Calculations on MnFeCoNi in I-4m2 with PET-OMat-S (machine-learned potential) yield a volume of 11.1 Å³ per atom.
With PBEsol, we obtain for In3NbTe2 in I4/mmm (lattice parameters set to In3SbTe2 values) an average nearest-neighbor distance of 2.947 Å and an avg. NN distance at the Nb site (6 neighbors) of 3.002 Å.
Calculations on KLiS in P63/mmc with LDA yield a volume of 21.0 Å³ per atom.
Calculations on Ag2CdSiSeTe3 in Cm ((100) biaxial strain, ε = -3.6%) with HISS yield a minimum optical phonon frequency ω_min at the Γ point (imaginary modes negative) of 29.88 cm^-1.
With r2SCAN, we obtain for GaAlN2 in P4/mmm (at 3 GPa) a relative volume variation of -1.107 %.
Calculations on ZnCdSn2P3As in P1 ((001) biaxial strain, ε = +1%) with PBEsol yield a minimum optical phonon frequency ω_min at the Γ point (imaginary modes negative) of 61.48 cm^-1.
Calculations on PdPbF6 in R-3 (-2% biaxial strain in the (0001) plane) with PBEsol (remark: doubtful: two programs disagree under PBEsol) yield a volume of 15.8 Å³ per atom.
Calculations on InAl3P2As2 in R3m (+1% biaxial strain in the (0001) plane) with PBEsol+D3(BJ) yield a strain energy of 2.228 meV atom⁻¹ and an average in-plane normal stress (+ tensile, − compressive) of 1.607 GPa.
Calculations on NbPt2Al in P4/mmm with r2SCAN+rVV10 yield an in-plane ρ0 × λ (⊥ c) of 8.012 10⁻¹⁶ Ω m² and a (ρλ)_c of 13.29 10⁻¹⁶ Ω m².
Calculations on CsAlSe3 in Cc ((001) biaxial strain, ε = -0.8%) with B3LYP yield a volume of 37.4 Å³ per atom.
Calculations on Ga5PBi2Sb2 in R3m with r2SCAN yield a mean density of states in a window of roughly ±0.2 eV centred on EF of 0.057 states/eV per atom.
Calculations on In2Ga2NSb3 in Pmm2 with r2SCAN yield a highest zone-center phonon frequency of the computed cell of 496.6 cm^-1.